PI3 (space group P-31m); r2SCAN+rVV10; energy above hull 52 meV/atom; cohesive energy 1.99 eV/atom; density 4.85 g/cm³; formation energy with spin-orbit coupling -0.010 eV/atom [experiment: PI3 (hexagonal, P63): density 4.18 g/cm³ (X-ray density), formation enthalpy -10.9 kcal/mol (298 K)]
Cs3TbF6 (cesium terbium fluoride) (space group Fm-3m); HSE06 (remark: 4f levels left out); calculated least direct gap 7.72 eV
BaFeOsO6 (barium iron osmium oxide) (space group P312); r2SCAN+U; electron mass (in the ab plane) 1.4 m_e
Ag4AlSn intermetallic (space group P4/mmm); r2SCAN; bulk modulus 89 GPa
YGaSn intermetallic (space group P3m1); r2SCAN; states at Fermi level with spin-orbit coupling 0.04 per eV per atom
BaMg3Sn2 intermetallic (space group C2/m); r2SCAN; elastic constant (C11) 70.7 GPa; elastic constant (C12) 16.1 GPa; elastic constant (C13) 26.8 GPa; elastic constant (C22) 85.1 GPa; elastic constant (C23) 21.5 GPa; elastic constant (C33) 61.5 GPa
Li2CdW2O8 (space group P-1); r2SCAN; field gradient Vzz (Li) 0.05 ×10²¹ V/m²; field gradient's asymmetry (Li) 0.45; quadrupole coupling size (Li) 0.048 MHz; highest NQR line (Li) 0.025 MHz; field gradient Vzz (Cd) 4.31 ×10²¹ V/m²; field gradient's asymmetry (Cd) 0.45
Rb3CuS2 (rubidium copper sulfide) (space group R-3c); r2SCAN+rVV10; gap slope with pressure 129 meV/GPa; calculated gap slope with log volume -2.74 eV; calculated least direct gap slope with log volume -2.74 eV; hydrostatic bulk modulus 21.2 GPa
Zn7Al5 intermetallic (space group C2/m); r2SCAN; density 5.14 g/cm³
Ba2SrV2O8 (space group R-3m); r2SCAN shifted to the HSE06 gap; onset of direct absorption at 1 per μm 5.56 eV; calculated onset above band gap 0.18 eV; onset of direct absorption at 10 per μm 5.69 eV; direct absorption at 589 nm 0.00 per μm; efficiency of an ideal solar cell 0.5 μm thick by direct absorption 0.0 %
CaAu2Ge2 (calcium gold germanide) (space group I4/mmm); r2SCAN; resistivity times mean free path along worst axis 16.2 ×10⁻¹⁶ Ω m²
U3Fe2C5 (uranium iron carbide) (space group I4/mmm); r2SCAN; bulk modulus 175 GPa
Ti9GaAl2 intermetallic (space group P4/mmm); r2SCAN; interband ε2 (0.5 eV) 83; interband ε2 (0.75 eV) 70; interband ε2 (1 eV) 49; interband ε2 (1.25 eV) 35; interband ε2 (1.5 eV) 24; interband ε2 (2 eV) 23
CsTaCl2F4 (space group P4_2/mcm); r2SCAN; hole mass (in the ab plane) 5.6 m_e
Rb2Ni3InF12 (rubidium nickel indium fluoride) (space group R-3m); r2SCAN+U; mean Bader basin volume (Rb) 29.8 Å³; mean Bader basin volume (Ni) 8.0 Å³; mean Bader basin volume (In) 11.2 Å³; mean Bader basin volume (F) 14.8 Å³
PbTe2 (lead telluride) (space group Pa-3); r2SCAN+rVV10; gap slope with pressure -103 meV/GPa; calculated gap slope with log volume 3.60 eV; calculated least direct gap slope with log volume 4.90 eV; hydrostatic bulk modulus 35.0 GPa